Q: What does r2SCAN-D4/SMD//B3LYP-D4 give for the reaction of H$_{3}$O⁺(aq) with the low-k SiOCH model cluster SiF$_{3}$-CH$_{3}$ that hydrolyzes the Si–C bond (microsolvated by 2 extra waters, 1 mol/L etchant, associative route) (remark: this method missed its lab check; in ωB97M-V/SMD it lies below a neighboring minimum, so is no barrier from that side; probably too high, as the hydronium must stay beside the bond)?
A: The ΔG‡(TS1) vs. separated reactants (Si–O formation, 25 °C) is 61.1 kJ mol⁻¹.

Task: estimate the ωB97M-V/SMD//B3LYP-D4 result for aqueous F⁻ attack on cluster-modeled low-k organosilicate (SiF$_{3}$-CH$_{3}$) with Si-C bond rupture (no further explicit waters, etchant at 1 mol/L, associative path) (remark: this method missed its lab check; no saddle was found, so a constrained structure stands in for it; in ωB97M-V/SMD it lies below a neighboring minimum, so is no barrier from that side; with so few waters the separated reactants lie too high, so the etchant seems too reactive).
Answer: ΔG‡(TS1) vs. separated reactants (Si–F formation, 25 °C) 15.3 kJ mol⁻¹

Task: estimate the PBE0-D3(BJ)/SMD//B3LYP-D4 result for Si–C scission (cluster: SiF$_{3}$-CH$_{3}$, model for: low-k OSG, etchant: aq. HF$_{2}$⁻) (no further explicit waters, etchant at 1 mol/L, associative path) (remark: this method missed its lab check; no saddle was found, so a constrained structure stands in for it; in ωB97M-V/SMD it lies below a neighboring minimum, so is no barrier from that side; with so few waters the separated reactants lie too high, so the etchant seems too reactive).
Answer: ΔG‡(TS1) vs. separated reactants (Si–F formation, 25 °C) 25.9 kJ mol⁻¹

Task: estimate the r2SCAN-D4/SMD//B3LYP-D4 result for aq. ClO⁻ oxidation of Si(GeH$_{3}$)(OH)$_{2}$-GeH$_{3}$ (Si-Ge bond, cluster model for SiGe) (3 additional explicit water molecules, 1 M etchant, stepwise oxidation) (remark: this method missed its lab check; the vibrations don't confirm a saddle).
Answer: ΔG‡(TS1) vs. separated reactants (Si–O formation, 25 °C) 37.3 kJ mol⁻¹

Q: What does ωB97M-V/SMD//B3LYP-D4 give for the Ge wet-etch step modeled by Ge-Ge cleavage of the Ge(GeH$_{3}$)$_{2}$F-GeH$_{3}$ cluster with F⁻(aq) (microsolvated by 3 extra waters, 1 mol/L etchant, associative route) (remark: this method missed its lab check; no saddle was found, so a constrained structure stands in for it; in ωB97M-V/SMD it lies below a neighboring minimum, so is no barrier from that side)?
A: The ΔG‡(TS1) vs. separated reactants (Ge–F formation, 25 °C) is 30.5 kJ mol⁻¹.

Q: What does ωB97M-V/SMD//B3LYP-D4 give for the aqueous cleavage of the Si-Ge bond of Si(SiH3)2(OH)-GeH3 (a cluster model of SiGe) by water (3 further explicit waters, in pure water, direct path with no adduct) (remark: this method missed its lab check; in ωB97M-V/SMD it lies below a neighboring minimum, so is no barrier from that side)?
A: The free energy of TS1 with respect to the isolated reactants at 25 °C (Si–O bond forming, Si–Ge bond breaking, hydrogen transfer) is 74.3 kJ mol⁻¹ and the relative free energy of the second transition structure (H transfer) at 25 °C, with the sum of the isolated reactants set to zero is 69.8 kJ mol⁻¹.

Task: estimate the r2SCAN-D4/SMD//B3LYP-D4 result for the aqueous cleavage of the Si-O bond of SiF3-OSO2OH (a cluster model of SiO2 in sulfuric acid) by HF2⁻ (3 further explicit waters, etchant at 1 mol/L, associative path) (remark: this method missed its lab check; no saddle was found, so a constrained structure stands in for it).
Answer: ΔG‡(TS1) vs. separated reactants (Si–F formation, 25 °C) -69.8 kJ mol⁻¹

Task: estimate the PBE0-D3(BJ)/SMD//B3LYP-D4 result for the breaking of the silicon-silicon bond in Si(OH)F$_{2}$-SiH$_{3}$ (a molecular model of silicon) by the F⁻ ion in water (microsolvated by 3 extra waters, 1 mol/L etchant, associative route) (remark: this method missed its lab check; in ωB97M-V/SMD it lies below a neighboring minimum, so is no barrier from that side).
Answer: ΔG‡(TS1) vs. separated reactants (Si–F formation, 25 °C) 18.4 kJ mol⁻¹

Task: estimate the ωB97M-V/SMD//B3LYP-D4 result for the aqueous cleavage of the Si-O bond of SiH2(SiH3)-OH (a cluster model of silicon) by F⁻ (microsolvated by 3 extra waters, 1 mol/L etchant, associative route) (remark: this method missed its lab check; no saddle was found, so a constrained structure stands in for it).
Answer: ΔG‡(TS1) vs. separated reactants (Si–F formation, 25 °C) 46.8 kJ mol⁻¹ and ΔG‡ of the second TS (Si–O scission with H transfer, 25 °C) measured from the separated reactants 83.0 kJ mol⁻¹

Task: estimate the ωB97M-V/SMD//B3LYP-D4 result for the breaking of the silicon-silicon bond in Si(SiH$_{3}$)F$_{2}$-SiH$_{3}$ (a molecular model of silicon) by the F⁻ ion in water (microsolvated by 3 extra waters, 1 mol/L etchant, associative route) (remark: this method missed its lab check; no saddle was found, so a constrained structure stands in for it; in ωB97M-V/SMD it lies below a neighboring minimum, so is no barrier from that side).
Answer: ΔG‡(TS1) vs. separated reactants (Si–F formation, 25 °C) 26.4 kJ mol⁻¹

Task: estimate the PBE0-D3(BJ)/SMD//B3LYP-D4 result for the reaction of the F⁻ anion with Si(OH)F$_{2}$–OSiH$_{3}$ (model compound for SiO$_{2}$) that cleaves the Si–O linkage in water (microsolvated by 6 extra waters, 1 mol/L etchant, associative route) (remark: this method missed its lab check; in ωB97M-V/SMD it lies below a neighboring minimum, so is no barrier from that side).
Answer: ΔG‡(TS1) vs. separated reactants (Si–F formation, 25 °C) 12.7 kJ mol⁻¹, relative Gibbs energy of the third transition state (hydrogen transfer, 25 °C, separated reactants = 0) 28.6 kJ mol⁻¹ and fourth transition-state free energy with respect to infinitely separated reactants (hydrogen transfer, 25 °C) 30.4 kJ mol⁻¹

Task: estimate the LC-ωPBE-D3(BJ)/SMD//B3LYP-D4 result for silicon–bromine bond hydrolysis in SiH$_{3}$-Br by liquid water (in neat water with 3 additional explicit waters, associative route) (remark: this method missed its lab check; no saddle was found, so a constrained structure stands in for it; in ωB97M-V/SMD it lies below a neighboring minimum, so is no barrier from that side).
Answer: ΔG‡(TS1) vs. separated reactants (Si–O formation, 25 °C) 19.2 kJ mol⁻¹

Q: What does r2SCAN-D4/SMD//B3LYP-D4 give for the aqueous cleavage of the Si-O bond of Si(OSiH3)2(OH)-OSiH3 (a cluster model of SiO2) by water (helped by NH4⁺) (microsolvated by 3 extra waters, 1 mol/L etchant, associative route) (remark: this method missed its lab check; in ωB97M-V/SMD it lies below a neighboring minimum, so is no barrier from that side)?
A: The free energy of activation from the separated reactants to the first transition state at 25 °C (Si–O bond formation with 2 hydrogen transfers) is 70.5 kJ mol⁻¹, the relative free energy of the second transition structure (H transfer) at 25 °C, with the sum of the isolated reactants set to zero is 70.0 kJ mol⁻¹ and the ΔG‡ for Si-O bond cleavage via TS3 measured from the separated reactants at 25 °C is 74.0 kJ mol⁻¹.

Task: estimate the ωB97M-V/C-PCM//B3LYP-D4 result for the Si–N bond-breaking reaction between HF2⁻ and a cluster mimicking silicon nitride (SiF3-NHSi(OH)3) under aqueous conditions (with 3 extra explicit water molecules and 1 M etchant, via an associative route) (remark: this method missed its lab check; the vibrations don't confirm a saddle).
Answer: Gibbs free energy of the first transition state (Si-F bond formation and H transfer) relative to the separated reactants at 25 °C 18.1 kJ mol⁻¹

Task: estimate the ωB97M-V/C-PCM//B3LYP-D4 result for the aqueous oxidation of the In-P bond of In(OH)2(H2O)-PH2 (a cluster model of InP) by H2O2 with H3O⁺ (3 further explicit waters, etchant at 1 mol/L, its parts already together, multistep oxidation) (remark: this method missed its lab check; probably too high, as this functional overestimates saddles with a long O-O bond; includes the metal's uptake of water; the metal may hold too few waters).
Answer: Gibbs energy of the first transition state relative to the separated reactants (P-O forms, O-O breaks and 2 H transfers, 25 °C) 39.3 kJ/mol

Q: What does PBE0-D3(BJ)/SMD//B3LYP-D4 give for the attack of aqueous F⁻, accompanied by NH$_{4}$⁺, on SiO$_{2}$ (modeled by the Si(OSiH$_{3}$)F$_{2}$-OSiH$_{3}$ cluster) with rupture of the Si–O bond (3 additional explicit water molecules, 1 M preassociated etchant, associative pathway) (remark: this method missed its lab check; in ωB97M-V/SMD it lies below a neighboring minimum, so is no barrier from that side)?
A: The ΔG‡(TS1) vs. separated reactants (Si–F formation, 25 °C) is 22.1 kJ mol⁻¹ and the G$_{rel}$ of the 4th TS (Si–O bond-breaking step, 25 °C, separated reactants as reference) is 39.9 kJ mol⁻¹.

Task: estimate the ωB97M-V/C-PCM//B3LYP-D4 result for aqueous-phase oxidation of the germanium–hydrogen bond of GeH(GeH$_{3}$)F-H, a cluster representing germanium, by peroxyacetic acid (3 additional explicit water molecules, 1 M etchant, stepwise oxidation) (remark: this method missed its lab check; no saddle was found, so a constrained structure stands in for it).
Answer: ΔG‡(TS1) vs. separated reactants (Ge–O formation, 25 °C) 40.7 kJ mol⁻¹

Q: What does ωB97M-V/SMD//B3LYP-D4 give for the aqueous cleavage of the Si-N bond of Si(NH2)3-NHSiH3 (a cluster model of silicon nitride) by water (helped by NH3) (3 further explicit waters, etchant at 1 mol/L, associative path) (remark: this method missed its lab check; in ωB97M-V/SMD it lies below a neighboring minimum, so is no barrier from that side)?
A: The Gibbs free energy of the first transition state (Si-O bond formation and H transfer) relative to the separated reactants at 25 °C is 69.3 kJ mol⁻¹.

Q: What does ωB97M-V/C-PCM//B3LYP-D4 give for the aqueous oxidation of the Si-Si bond of Si(OSiH3)(SiH3)2-SiH3 (a cluster model of silicon under its native oxide) by peracetic acid (3 additional explicit water molecules, 1 M etchant, stepwise oxidation) (remark: this method missed its lab check; in ωB97M-V/SMD it lies below a neighboring minimum, so is no barrier from that side)?
A: The free energy of activation from the separated reactants to the first transition state at 25 °C (Si–O bond formation with 2 hydrogen transfers) is 81.3 kJ mol⁻¹.

Task: estimate the ωB97M-V/C-PCM//B3LYP-D4 result for the aqueous cleavage of the Si-Si bond of Si(SiH3)2F-SiH3 (a cluster model of silicon) by F⁻ (3 further explicit waters, etchant at 1 mol/L, associative path) (remark: this method missed its lab check; no saddle was found, so a constrained structure stands in for it).
Answer: ΔG‡(TS1) vs. separated reactants (Si–F formation, 25 °C) 38.6 kJ mol⁻¹ and ΔG‡ of TS2 (Si–Si scission, 25 °C) measured from the separated reactants 54.3 kJ mol⁻¹

Task: estimate the r2SCAN-D4/SMD//B3LYP-D4 result for Si-Si bond cleavage in SiH(OSiH$_{3}$)(SiH$_{3}$)-SiH$_{3}$ (a cluster model of the native oxide on silicon) by HF$_{2}$⁻ in aqueous solution (microsolvated by 3 extra waters, 1 mol/L etchant, associative route) (remark: this method missed its lab check; no saddle was found, so a constrained structure stands in for it).
Answer: ΔG‡(TS1) vs. separated reactants (Si–F formation, 25 °C) 80.8 kJ mol⁻¹

Task: estimate the PBE0-D3(BJ)/SMD//B3LYP-D4 result for Ge-Si bond breaking by OH⁻(aq) in SiGe modeled as a GeHF$_{2}$-SiH$_{3}$ cluster (microsolvated by 3 extra waters, 1 mol/L etchant, associative route) (remark: this method missed its lab check; no saddle was found, so a constrained structure stands in for it; in ωB97M-V/SMD it lies below a neighboring minimum, so is no barrier from that side).
Answer: ΔG‡(TS1) vs. separated reactants (Ge–O formation, 25 °C) 32.6 kJ mol⁻¹

Q: What does PBE0-D3(BJ)/SMD//B3LYP-D4 give for aqueous Ga-O scission with HBr as the etching species (Ga(OH)$_{2}$(H$_{2}$O)-OGa(OH)$_{2}$(H$_{2}$O) cluster for Ga$_{2}$O$_{3}$) (3 more waters included explicitly, 1 mol dm⁻³ etchant with its components already associated, metal first takes up the new ligand) (remark: this method missed its lab check; in ωB97M-V/SMD it lies below a neighboring minimum, so is no barrier from that side; includes the metal's uptake of water; the metal may hold too few waters; forms with a further bridge, which can be much lower, were left out)?
A: The ΔG‡(TS1) vs. separated reactants (Ga–Br formation, 25 °C) is -19.8 kJ mol⁻¹.

Task: estimate the PBE0-D3(BJ)/SMD//B3LYP-D4 result for the aqueous cleavage of the Si-Si bond of SiH-Si across the dimer of a nine-atom cage cut from Si(100) and capped with H (a cluster model of silicon) by HF (3 further explicit waters, etchant at 1 mol/L, direct path with no adduct) (remark: this method missed its lab check; no saddle was found, so a constrained structure stands in for it).
Answer: Gibbs energy of the first transition state relative to the separated reactants (Si-F forms, Si-Si breaks and 2 H transfers, 25 °C) 102.2 kJ/mol